DyBrF₂ (No. 166); the Bethe-Salpeter equation (on r²SCAN's bands); BSE-calculated electron–hole binding energy of the lowest-lying spin-singlet exciton 0.860 eV; exciton singlet–triplet splitting 226.0 meV; polarization-maximized oscillator strength of the lowest bright excitonic transition 11.94 per nm³; first bright exciton's total oscillator strength 7.96 per nm³; E(first non-dark singlet) − E(S1) 0.000 meV; splitting between the lowest singlet and the lowest bright exciton 0.000 meV
Na₂PbO₂ (No. 60); the Bethe-Salpeter equation (on r²SCAN's bands); BSE-calculated electron–hole binding energy of the lowest-lying spin-singlet exciton 0.643 eV; exciton singlet–triplet splitting 327.3 meV; polarization-maximized oscillator strength of the lowest bright excitonic transition 5.1 per nm³; first bright exciton's total oscillator strength 1.71 per nm³; E(first non-dark singlet) − E(S1) 7 meV; splitting between the lowest singlet and the lowest bright exciton 7 meV
LiHgCl3 (Pnma); the Bethe-Salpeter equation (on r²SCAN's bands); BSE-calculated electron–hole binding energy of the lowest-lying spin-singlet exciton 1.121 eV; exciton singlet–triplet splitting 349.0 meV; polarization-maximized oscillator strength of the lowest bright excitonic transition 0.6 per nm³; first bright exciton's total oscillator strength 0.19 per nm³; E(first non-dark singlet) − E(S1) 6 meV; splitting between the lowest singlet and the lowest bright exciton 6 meV
CaCeV₂O₈ (No. 119); the Bethe-Salpeter equation (on r²SCAN's bands); BSE-calculated electron–hole binding energy of the lowest-lying spin-singlet exciton 0.905 eV; exciton singlet–triplet splitting 5.6 meV; polarization-maximized oscillator strength of the lowest bright excitonic transition 1.1 per nm³; first bright exciton's total oscillator strength 0.38 per nm³; E(first non-dark singlet) − E(S1) 0.000 meV; splitting between the lowest singlet and the lowest bright exciton 0.000 meV
SmI3·9H2O (Pmmn); the Bethe-Salpeter equation (on r²SCAN's bands); BSE-calculated electron–hole binding energy of the lowest-lying spin-singlet exciton 0.867 eV; E(first non-dark singlet) − E(S1) 38 meV; splitting between the lowest singlet and the lowest bright exciton 38 meV
CdBeS₂ (No. 122); the Bethe-Salpeter equation (on r²SCAN's bands); BSE-calculated electron–hole binding energy of the lowest-lying spin-singlet exciton 0.116 eV; splitting between the lowest singlet and the lowest bright exciton 0.000 meV; E(first non-dark singlet) − E(S1) 0.000 meV; first bright exciton's total oscillator strength 0.23 per nm³; polarization-maximized oscillator strength of the lowest bright excitonic transition 0.7 per nm³; exciton singlet–triplet splitting 8.9 meV
TmBO₃ (No. 40); the Bethe-Salpeter equation (on r²SCAN's bands); BSE-calculated electron–hole binding energy of the lowest-lying spin-singlet exciton 1.434 eV; exciton singlet–triplet splitting 119.4 meV; polarization-maximized oscillator strength of the lowest bright excitonic transition 1.12 per nm³; first bright exciton's total oscillator strength 0.37 per nm³; E(first non-dark singlet) − E(S1) 268 meV; splitting between the lowest singlet and the lowest bright exciton 643 meV
Hf₃SnO₈ (No. 3); the Bethe-Salpeter equation (on r²SCAN's bands); BSE-calculated electron–hole binding energy of the lowest-lying spin-singlet exciton 0.629 eV; exciton singlet–triplet splitting 112.0 meV; polarization-maximized oscillator strength of the lowest bright excitonic transition 0.5 per nm³; first bright exciton's total oscillator strength 0.16 per nm³; E(first non-dark singlet) − E(S1) 0.000 meV; splitting between the lowest singlet and the lowest bright exciton 0.000 meV
alpha-CdCrO₄; the Bethe-Salpeter equation (on r²SCAN's bands); BSE-calculated electron–hole binding energy of the lowest-lying spin-singlet exciton 1.264 eV; exciton singlet–triplet splitting 479.8 meV; polarization-maximized oscillator strength of the lowest bright excitonic transition 2.3 per nm³; first bright exciton's total oscillator strength 0.77 per nm³; E(first non-dark singlet) − E(S1) 0.000 meV; splitting between the lowest singlet and the lowest bright exciton 272 meV
AlPO₄ (No. 82); the Bethe-Salpeter equation (on r²SCAN's bands); BSE-calculated electron–hole binding energy of the lowest-lying spin-singlet exciton 1.503 eV; exciton singlet–triplet splitting 277.1 meV; polarization-maximized oscillator strength of the lowest bright excitonic transition 0.2 per nm³; first bright exciton's total oscillator strength 0.11 per nm³; E(first non-dark singlet) − E(S1) 950 meV; splitting between the lowest singlet and the lowest bright exciton 1068 meV
Ti₃GeO₈ (No. 71); the Bethe-Salpeter equation (on r²SCAN's bands); BSE-calculated electron–hole binding energy of the lowest-lying spin-singlet exciton 0.273 eV; E(first non-dark singlet) − E(S1) 184 meV; exciton singlet–triplet splitting 8.5 meV
hibonite (CaAl₁₂O₁₉); the Bethe-Salpeter equation (on r²SCAN's bands); BSE-calculated electron–hole binding energy of the lowest-lying spin-singlet exciton 0.454 eV; E(first non-dark singlet) − E(S1) 454 meV
anatase-type ZrO₂, gap: G0W0; the Bethe-Salpeter equation (on r²SCAN's bands); BSE-calculated electron–hole binding energy of the lowest-lying spin-singlet exciton 0.552 eV; splitting between the lowest singlet and the lowest bright exciton 0.000 meV; E(first non-dark singlet) − E(S1) 0.000 meV; first bright exciton's total oscillator strength 5.27 per nm³; polarization-maximized oscillator strength of the lowest bright excitonic transition 7.9 per nm³; exciton singlet–triplet splitting 60.1 meV
NbSbO₄ (No. 60); the Bethe-Salpeter equation (on r²SCAN's bands); BSE-calculated electron–hole binding energy of the lowest-lying spin-singlet exciton 0.290 eV; exciton singlet–triplet splitting 31.1 meV; polarization-maximized oscillator strength of the lowest bright excitonic transition 0.5 per nm³; first bright exciton's total oscillator strength 0.17 per nm³; E(first non-dark singlet) − E(S1) 64 meV; splitting between the lowest singlet and the lowest bright exciton 64 meV
SmMg₂H₇ (No. 92); the Bethe-Salpeter equation (on r²SCAN's bands); BSE-calculated electron–hole binding energy of the lowest-lying spin-singlet exciton 0.285 eV; exciton singlet–triplet splitting 62.7 meV; polarization-maximized oscillator strength of the lowest bright excitonic transition 0.6 per nm³; first bright exciton's total oscillator strength 0.20 per nm³; E(first non-dark singlet) − E(S1) 12 meV; splitting between the lowest singlet and the lowest bright exciton 12 meV
CaHgO₂ (No. 166); the Bethe-Salpeter equation (on r²SCAN's bands); BSE-calculated electron–hole binding energy of the lowest-lying spin-singlet exciton 1.018 eV; splitting between the lowest singlet and the lowest bright exciton 549 meV; E(first non-dark singlet) − E(S1) 261 meV; first bright exciton's total oscillator strength 0.24 per nm³; polarization-maximized oscillator strength of the lowest bright excitonic transition 0.7 per nm³; exciton singlet–triplet splitting 439.7 meV
C₆ON₄ (No. 14); the Bethe-Salpeter equation (on r²SCAN's bands); BSE-calculated electron–hole binding energy of the lowest-lying spin-singlet exciton 2.408 eV; exciton singlet–triplet splitting 1159.5 meV; E(first non-dark singlet) − E(S1) 0.000 meV; splitting between the lowest singlet and the lowest bright exciton 243 meV
BaCe(PO₄)₂ (No. 12); the Bethe-Salpeter equation (on r²SCAN's bands); BSE-calculated electron–hole binding energy of the lowest-lying spin-singlet exciton 1.389 eV; exciton singlet–triplet splitting 41.7 meV; polarization-maximized oscillator strength of the lowest bright excitonic transition 0.3 per nm³; first bright exciton's total oscillator strength 0.11 per nm³; E(first non-dark singlet) − E(S1) 290 meV; splitting between the lowest singlet and the lowest bright exciton 327 meV
BaTi₂O₅ (No. 5); the Bethe-Salpeter equation (on r²SCAN's bands); BSE-calculated electron–hole binding energy of the lowest-lying spin-singlet exciton 0.841 eV; exciton singlet–triplet splitting 18.9 meV; E(first non-dark singlet) − E(S1) 310 meV; splitting between the lowest singlet and the lowest bright exciton 587 meV
MgZnO₂ (No. 26); the Bethe-Salpeter equation (on r²SCAN's bands); BSE-calculated electron–hole binding energy of the lowest-lying spin-singlet exciton 0.356 eV; splitting between the lowest singlet and the lowest bright exciton 0.000 meV; E(first non-dark singlet) − E(S1) 0.000 meV; first bright exciton's total oscillator strength 0.63 per nm³; polarization-maximized oscillator strength of the lowest bright excitonic transition 1.9 per nm³; exciton singlet–triplet splitting 35.4 meV
CsZnI₃ (No. 36), gap: G0W0; the Bethe-Salpeter equation (on r²SCAN's bands); BSE-calculated electron–hole binding energy of the lowest-lying spin-singlet exciton 0.568 eV; splitting between the lowest singlet and the lowest bright exciton 8 meV; E(first non-dark singlet) − E(S1) 8 meV; first bright exciton's total oscillator strength 1.03 per nm³; polarization-maximized oscillator strength of the lowest bright excitonic transition 3.1 per nm³; exciton singlet–triplet splitting 255.2 meV
SrTeO₄ (No. 60); the Bethe-Salpeter equation (on r²SCAN's bands); BSE-calculated electron–hole binding energy of the lowest-lying spin-singlet exciton 1.041 eV; exciton singlet–triplet splitting 269.0 meV; polarization-maximized oscillator strength of the lowest bright excitonic transition 2.3 per nm³; first bright exciton's total oscillator strength 0.78 per nm³; E(first non-dark singlet) − E(S1) 20 meV; splitting between the lowest singlet and the lowest bright exciton 544 meV
Rb2Sn(OH)6 (R-3); the Bethe-Salpeter equation (on r²SCAN's bands); BSE-calculated electron–hole binding energy of the lowest-lying spin-singlet exciton 0.910 eV; exciton singlet–triplet splitting 361.9 meV; polarization-maximized oscillator strength of the lowest bright excitonic transition 4.684 per nm³; first bright exciton's total oscillator strength 1.56 per nm³; E(first non-dark singlet) − E(S1) 158 meV; splitting between the lowest singlet and the lowest bright exciton 158 meV
beta-TaON (P21/c); the Bethe-Salpeter equation (on r²SCAN's bands); BSE-calculated electron–hole binding energy of the lowest-lying spin-singlet exciton 0.185 eV; exciton singlet–triplet splitting 23.9 meV; polarization-maximized oscillator strength of the lowest bright excitonic transition 0.5 per nm³; first bright exciton's total oscillator strength 0.17 per nm³; E(first non-dark singlet) − E(S1) 0.000 meV; splitting between the lowest singlet and the lowest bright exciton 36 meV
cristobalite-type BAsO₄; the Bethe-Salpeter equation (on r²SCAN's bands); BSE-calculated electron–hole binding energy of the lowest-lying spin-singlet exciton 1.704 eV; exciton singlet–triplet splitting 585.2 meV; polarization-maximized oscillator strength of the lowest bright excitonic transition 0.5 per nm³; first bright exciton's total oscillator strength 0.35 per nm³; E(first non-dark singlet) − E(S1) 0.000 meV; splitting between the lowest singlet and the lowest bright exciton 0.000 meV
SrCaTi₂Ge₂O₁₀ (No. 4); the Bethe-Salpeter equation (on r²SCAN's bands); BSE-calculated electron–hole binding energy of the lowest-lying spin-singlet exciton 1.049 eV; exciton singlet–triplet splitting 137.3 meV; polarization-maximized oscillator strength of the lowest bright excitonic transition 4.5 per nm³; first bright exciton's total oscillator strength 1.50 per nm³; E(first non-dark singlet) − E(S1) 0.000 meV; splitting between the lowest singlet and the lowest bright exciton 162 meV
Na₂SnS₂ (No. 60); the Bethe-Salpeter equation (on r²SCAN's bands); BSE-calculated electron–hole binding energy of the lowest-lying spin-singlet exciton 0.391 eV; splitting between the lowest singlet and the lowest bright exciton 78 meV; E(first non-dark singlet) − E(S1) 0.000 meV; first bright exciton's total oscillator strength 0.96 per nm³; polarization-maximized oscillator strength of the lowest bright excitonic transition 2.9 per nm³; exciton singlet–triplet splitting 453.0 meV
CaBr₂·2H₂O (No. 60); the Bethe-Salpeter equation (on r²SCAN's bands); BSE-calculated electron–hole binding energy of the lowest-lying spin-singlet exciton 0.854 eV; E(first non-dark singlet) − E(S1) 0.000 meV
Ba₃Lu₄O₉ (No. 146); the Bethe-Salpeter equation (on r²SCAN's bands); BSE-calculated electron–hole binding energy of the lowest-lying spin-singlet exciton 0.497 eV; exciton singlet–triplet splitting 16.9 meV; polarization-maximized oscillator strength of the lowest bright excitonic transition 1.0 per nm³; first bright exciton's total oscillator strength 0.329 per nm³; E(first non-dark singlet) − E(S1) 79 meV; splitting between the lowest singlet and the lowest bright exciton 79 meV
gamma-Sr₂GeSe₄; the Bethe-Salpeter equation (on r²SCAN's bands); BSE-calculated electron–hole binding energy of the lowest-lying spin-singlet exciton 0.212 eV; E(first non-dark singlet) − E(S1) 0.000 meV
Li2TiTeO6 (Pnn2); the Bethe-Salpeter equation (on r²SCAN's bands); BSE-calculated electron–hole binding energy of the lowest-lying spin-singlet exciton 0.848 eV; exciton singlet–triplet splitting 120.2 meV; E(first non-dark singlet) − E(S1) 0.000 meV
CsLiF₂ (No. 15); the Bethe-Salpeter equation (on r²SCAN's bands); BSE-calculated electron–hole binding energy of the lowest-lying spin-singlet exciton 1.630 eV; exciton singlet–triplet splitting 271.1 meV; polarization-maximized oscillator strength of the lowest bright excitonic transition 3.2 per nm³; first bright exciton's total oscillator strength 1.07 per nm³; E(first non-dark singlet) − E(S1) 0.000 meV; splitting between the lowest singlet and the lowest bright exciton 0.000 meV